1. BaAgGa<sub>2</sub>Sn in Imm2: DFT (r2SCAN) reflection dip wavelength λ<sub>dip</sub> 510 nm, reflectivity at the dip wavelength 51 %
2. CuP in Cmcm: DFT (r2SCAN) reflection dip wavelength λ<sub>dip</sub> 650 nm, reflectivity at the dip wavelength 33 %
3. Ru<sub>3</sub>RhAl<sub>4</sub> in P4/mmm: DFT (r2SCAN) reflection dip wavelength λ<sub>dip</sub> 530 nm, reflectivity at the dip wavelength 34 %
4. Sc<sub>2</sub>ZnAs in Amm2: DFT (r2SCAN) reflection dip wavelength λ<sub>dip</sub> 630 nm, reflectivity at the dip wavelength 33 %
5. Y4SiTe3 in Cmmm: r²SCAN+rVV10 reflection dip wavelength λ<sub>dip</sub> 440 nm, reflectivity at the dip wavelength 26 %
6. Y<sub>2</sub>Zn<sub>3</sub>Ga<sub>5</sub> in Ibam: DFT (r2SCAN) reflection dip wavelength λ<sub>dip</sub> 420 nm, reflectivity at the dip wavelength 58 %
7. La3Ag2Zn in P4/mmm: DFT (r2SCAN) reflection dip wavelength λ<sub>dip</sub> 600 nm, reflectivity at the dip wavelength 53 %
8. LaPt<sub>3</sub>Sb in I4mm: DFT (r2SCAN) reflection dip wavelength λ<sub>dip</sub> 650 nm, reflectivity at the dip wavelength 40 %
9. Y<sub>3</sub>Pd<sub>2</sub>Ag<sub>3</sub> in P-62m: DFT (r2SCAN) reflection dip wavelength λ<sub>dip</sub> 410 nm, reflectivity at the dip wavelength 38 %
10. BaMgPdGa in R3m: DFT (r2SCAN) reflection dip wavelength λ<sub>dip</sub> 440 nm, reflectivity at the dip wavelength 25 %
11. LaNi<sub>2</sub>In<sub>5</sub> in Immm: DFT (r2SCAN) reflection dip wavelength λ<sub>dip</sub> 520 nm, reflectivity at the dip wavelength 52 %
12. La<sub>2</sub>Pt<sub>3</sub>AuAs<sub>4</sub> in P-4m2: DFT (r2SCAN) reflection dip wavelength λ<sub>dip</sub> 650 nm, reflectivity at the dip wavelength 43 %
13. CaPdAu<sub>2</sub> in P4/mmm: DFT (r2SCAN) reflection dip wavelength λ<sub>dip</sub> 420 nm, reflectivity at the dip wavelength 43 %
14. Ca<sub>2</sub>PdZn<sub>3</sub>Al<sub>4</sub> in P-4m2: DFT (r2SCAN) reflection dip wavelength λ<sub>dip</sub> 420 nm, reflectivity at the dip wavelength 49 %
15. ZrTi<sub>5</sub>N<sub>6</sub> in C2/m: DFT (r2SCAN) reflection dip wavelength λ<sub>dip</sub> 420 nm, reflectivity at the dip wavelength 10 %
16. RuAl4 in Cm: DFT (r2SCAN) reflection dip wavelength λ<sub>dip</sub> 670 nm, reflectivity at the dip wavelength 46 %
17. tantalum trialuminide (TaAl<sub>3</sub>) in I4/mmm: DFT (r2SCAN) reflection dip wavelength λ<sub>dip</sub> 510 nm, reflectivity at the dip wavelength 47 %
18. Ni<sub>2</sub>HfSn in P6<sub>3</sub>/mmc: DFT (r2SCAN) reflection dip wavelength λ<sub>dip</sub> 500 nm, reflectivity at the dip wavelength 43 %
19. Zr<sub>2</sub>Pd<sub>2</sub>CuAuIn<sub>2</sub> in P-4m2: DFT (r2SCAN) reflection dip wavelength λ<sub>dip</sub> 540 nm, reflectivity at the dip wavelength 37 %
20. SrIn<sub>3</sub> in Cmcm: DFT (r2SCAN) reflection dip wavelength λ<sub>dip</sub> 460 nm, reflectivity at the dip wavelength 63 %
21. Hf<sub>6</sub>CoAs<sub>2</sub> in P-62m: DFT (r2SCAN) reflection dip wavelength λ<sub>dip</sub> 540 nm, reflectivity at the dip wavelength 48 %
22. YCuGa3 in I-4m2: DFT (r2SCAN) reflection dip wavelength λ<sub>dip</sub> 430 nm, reflectivity at the dip wavelength 51 %
23. Y<sub>2</sub>InP in R-3m: r²SCAN+rVV10 reflection dip wavelength λ<sub>dip</sub> 650 nm, reflectivity at the dip wavelength 40 %
24. MgTi<sub>3</sub>Ir<sub>4</sub> in R-3m: DFT (r2SCAN) reflection dip wavelength λ<sub>dip</sub> 580 nm, reflectivity at the dip wavelength 48 %